{"formula": "amorphous-phase InGaZnO4", "case": "In atom (bonded to 5 O and 1 H; to 5 O without the defect; 2.02 Å from the defect) at interstitial H (charge -1; as H on metal; nearest metals In at 1.8 Å, In at 2.0 Å, Ga at 3.0 Å, Ga at 3.0 Å and In at 3.1 Å)", "xc": "HSE06 on r²SCAN geometries", "remark": "such values missed their lab check, which had only other elements; a learned potential made the glass; usually not the lowest form at this charge; includes a lasting rearrangement of the glass", "nuclear quadrupole interaction constant C_Q(¹¹⁵In) [MHz]": -205}
{"formula": "a-Al2O3 (7.2 OH/nm²)", "case": "C atom (bonded to 3 H and N; one of 3 alike) of intact adsorbed NMe3, 0.90 nm⁻² coverage", "xc": "r²SCAN ΔSCF on r²SCAN+rVV10 geometries", "remark": "one small patch, and a learned potential made the glass; the surface is metastable, as it has a lower form", "C 1s binding energy (referenced to the vacuum level of the adsorbate-free surface, calibrated to one measured line) [eV]": 291.18}
{"formula": "surface reaction WF6(ads) + SiI3(ads) → WF5(ads) + SiFI3(ads) on Si-terminated tetragonal WSi2(112)", "xc": "rev-vdW-DF2", "remark": "DFT didn't follow the whole path; further bonds break past the saddle", "r(W···F) of the scissile bond in the transition structure [angstrom]": 2.06, "F-Si bond length in the transition state (forming bond) [angstrom]": 2.35, "rigid-slab imaginary frequency at the first-order saddle point, given as a positive number [1/cm]": 156, "Bader charge on the adsorbate in the transition state (net) [e]": -0.85, "zero-point energy correction to the forward activation energy [eV]": 0.01}
{"formula": "α-cristobalite SiO2(101) with 4.9 single silanols per nm²", "case": "B atom (in C6H19BHfN3O2; bonded to 2 O, and to O of the surface) of the adsorbed product of the step B-O-H* + Hf(NMe2)4 → B-O-Hf(NMe2)3* + HNMe2 (earlier: BCl3 binds at O-H and loses Cl as HCl, then H2O replaces the grafted group's Cl with OH, releasing HCl (twice)), coverage 0.61 per nm²", "xc": "r²SCAN ΔSCF on r²SCAN+rVV10 geometries", "remark": "its lab check passed, but had no case like this; the product may have lower forms; less sure, as electrons probably drifted into a level that the hole pulls down", "B 1s binding energy (referenced to the vacuum level of the adsorbate-free surface, calibrated to one measured line) [eV]": 198.29}